First-principles data

## CF2 adsorbed on fluorinated bixbyite Y2O3(111), with 3.1 bridging F per nm², coverage 0.52 per nm², intact
r²SCAN+rVV10 results
remark: at best metastable, as a reacted form is lower in r2SCAN+rVV10
closest bonding distance of adsorbate F to surface Y: 2.39 angstrom
closest bonding distance of adsorbate C to surface Y: 2.44 angstrom
closest bonding distance of adsorbate C to surface O: 1.35 angstrom
largest-magnitude change in C-F bond length on adsorption (signed): 0.201 angstrom